| Formula | Space group | System | Theory | Remark | Result |
|---|---|---|---|---|---|
| ZrNiCuZn | F-43m, #216 | substitutional Co on the Ni site, sublattice concentration 1/8 | DFT-r2SCAN | - | substitutional energy 0.35 eV |
| MnAu3 | P63/mmc, #194 | (0001) surface, slab thickness = 7.0 Å | DFT-HSE06 | not the ground state; doubtful | electronic density of states near the Fermi level (within about 0.2 eV) 0.192 states/eV per atom; electron spin polarization in an energy window around E_F -37.17 % |
| HfSn2S2Te3Se | Cm | - | rev-vdW-DF2 | - | mean bond length at the Se site for 3-fold coordination 2.708 Å; mean bond length at the Te site for 3-fold coordination 3.029 Å |
| La6Sc3Pd2Ir10Sb9 | C222 | close pair | optPBE-vdW | doubtful: it includes the strain energy of another functional's geometry | binding energy E_b of the defect pair (negative for attraction) -0.064 eV |
| sodalite-type Ca4Al6O13 | - | substitutional Hg on the Al site, sublattice concentration 1/12 | LC-ωPBE | - | total spin moment per cell 1 μB; largest atomic spin magnetic moment 0.180 μB |
| La3Fe2Sn7 | P2/m, #10 | substitutional Y on the La site (next to 4 Fe and 10 Sn), sublattice concentration 1/6 | PBEsol+DMFT | - | largest lasting magnetic moment of any d shell in the paramagnetic regime 0.665 μB; maximum short-time (τ = 0) d-shell moment 1.848 μB |
| Ag4Cu3 | R3m | neutral Ag interstitial, 28-atom cell, Ag-rich | MACE-MPA-0 (machine-learned potential) | - | ΔE_f 1.57 eV |
| Ir2Sb2TeS | P21 | - | MS2 | doubtful: it includes the strain energy of another functional's geometry | mixing enthalpy with respect to P213 IrSbTe and P213 IrSbS 63.49 meV per atom |
| Ba3Cu2Fe2O5Se2 | Fmmm, #69 | substitutional Zn on the Cu site, sublattice concentration 1/4 | DFT-r2SCAN | not the ground state | substitutional energy -0.51 eV |
| TiNi4Al5 | P4/mmm, #123 | substitutional Zn on the Ni site (site 2 of 2), sublattice concentration 1/16 | DFT-PBEsol | - | substitutional energy 1.45 eV |
| CsCl-type PdAl | - | substitutional Na on the Pd site, sublattice concentration 1/16 | DFT-HSE06 | - | substitutional energy 3.13 eV |
| YAlGeO5 | Pbam | Mg substituting for Al, 1 in 4 | DFT-r2SCAN | - | calculated maximum bandgap in the neighbourhood of the Fermi energy 4.098 eV; calculated HOMO-LUMO gap 0.483 eV |
| Ba2LaRhO6 | Fm-3m, #225 | (110) surface, slab thickness = 12.0 Å | r²SCAN+D3(BJ) | - | calculated bandgap energy 0.00 eV |
| Cu2TaNb3Sb6 | Fmm2 | - | WC | doubtful: it includes the strain energy of another functional's geometry | heat of formation -0.12 eV/atom |
| K2W2O7 | P21/c, #14 | (010) surface, slab thickness = 13.7 Å | DFT (LDA) | - | surface energy σ 0.31 J m⁻² |
| Sc4PSe2S | P2/m | neutral Sc vacancy (next to 2 P, 1 S and 3 Se), 32-atom cell, from the pure elements | DFT-r2SCAN | - | ΔE_f 2.02 eV |
| NbMoTi2O8 | C222 | - | LAK | - | total magnetic moment per atom 0.25 μB per atom |
| BeLa3CrS7 | P63, #173 | neutral S vacancy (site 3 of 3), supercell size: 24 atoms, reference: pure elements | MACE-MPA-0 (machine-learned potential) | not the ground state | ΔE_f 2.39 eV |
| PtPdCu2 | Fm-3m | (110) surface, 10.5 Å film | HISS+SOC | - | calculated bandgap energy 0.00 eV |
| HfVGe | P4/nmm | (001) surface, 14.4 Å film | DFT-HSE06 | - | WF 2.58 eV |
| V2CdBr6 | C2/m, #12 | - | SevenNet-l3i5+D3(BJ) (machine-learned potential) | not the ground state | lowest optical phonon frequency at Γ (imaginary shown as negative) 38.24 cm⁻¹ |
| WPd12 | Im-3 | (001) surface, 7.3 Å film | HSEsol | - | WF 5.06 eV |
| WMoSe3Te | P-6m2, #187 | neutral Te-on-W antisite defect, supercell size: 48 atoms, reference: pure elements | r²SCAN+rVV10 | - | ΔE_f 5.09 eV |
| Y5SnS4 | I4/m, #87 | (110) surface, slab thickness = 12.5 Å | DFT-PBEsol | - | WF 2.39 eV |
| Y8P4TeSe3 | Imm2 | - | DFT-r2SCAN | - | mean bond length at the Se site for 6-fold coordination 3.005 Å |
| LaY2ScP4 | P2/m, #10 | neutral Sc vacancy, 32-atom simulation cell | AM05 | - | electronic density of states near the Fermi level (within about 0.4 eV) 0.363 states/eV per atom |
| ScIr2As2 | Fmmm | - | DFT-HSE06 | - | electronic density of states near the Fermi level (within about 0.4 eV) 0.427 states/eV per atom |
| BaScCuTe3 | P21/m, #11 | (110) surface, slab thickness = 7.6 Å | DFT-r2SCAN | - | conduction band minimum below the vacuum level 2.99 eV |
| SrPdSb | - | slab cut parallel to the (11-20) plane, approximately 9 Å thick, indexed in the ordered unit cell, with Bi on the outermost Sb sites | BLYP | - | WF 3.24 eV |
| Ti2TaRu3 | Cmmm, #65 | - | PET-OMat-S (machine-learned potential) | without LO-TO splitting | highest Γ-point phonon frequency 263 cm⁻¹ |
| Hf2TiTaN | P4/mmm | neutral Hf vacancy, 40-atom cell, from the pure elements | PET-OMat-S (machine-learned potential) | - | ΔE_f 3.59 eV |
| Ca2SnGeTe4 | P2/m, #10 | substitutional Pb on the Sn site, sublattice concentration 1/4 | DFT-HSE06 | - | substitutional energy -0.42 eV |